With optB88-vdW//rev-vdW-DF2, we obtain for the reaction Ti(N(CH3)2)2(NH2)Cl* → Ti(N(CH3)2)2Cl* + NH2* on N/Ti-terminated TiN(100) (remark: the same calculation in rev-vdW-DF2 missed its lab check) a reaction barrier measured from the adsorbed reactant of 1.55 eV.
With ωB97M-V//PBE0-D3(BJ), we obtain for the gas-phase reaction Sc(Me-amd)3 + H2O → Sc(OH)(Me-amd)2 + HMe-amd (Me-amd: N,N'-dimethylacetamidinato) (remark: not checked against measurements) a heat of reaction at 298 K (ΔH, negative if exothermic) of 14.9 kJ mol⁻¹, a reaction free energy at 298 K and 1 bar of -5 kJ mol⁻¹, a reaction free energy at 500 K and 1 bar of -21 kJ mol⁻¹ and a reaction free energy at 700 K and 1 bar of -37 kJ mol⁻¹.
With scalar-relativistic PBE0, we obtain for a neutral Ta atom interacting with a neutral Au atom in vacuum (lowest state found, referenced to the free atoms) (remark: not checked against measurements; lacks spin-orbit coupling, which matters here) a potential energy of interaction with the atoms 1.1 Å apart of 187.9 eV, a potential energy of interaction with the atoms 1.2 Å apart of 117.6 eV, a potential energy of interaction with the atoms 1.3 Å apart of 73.81 eV, a potential energy of interaction with the atoms 1.4 Å apart of 46.34 eV, a potential energy of interaction with the atoms 1.5 Å apart of 28.91 eV and a potential energy of interaction with the atoms 1.6 Å apart of 17.72 eV.
Calculations on an isolated slab with 6 metal-atom layers built from bulk ferroelectric Pca21 HfO<sub>2</sub> in the (001) orientation (polar axis: c, cell: 1×2 (52 Å²), adsorbates per cell: 2 OH⁻ on the positive face and 2 H⁺ on the negative, doping per cell: 1 Zr_Hf, dopant position: outermost cation layer of the positive face) with PBEsol on r2SCAN+rVV10 geometries (remark: not checked against measurements; sensitive to the arrangement of H) yield a Δ[E<sub>vac</sub>(+P face) − E<sub>vac</sub>(−P face)] on doping of 0.02 eV.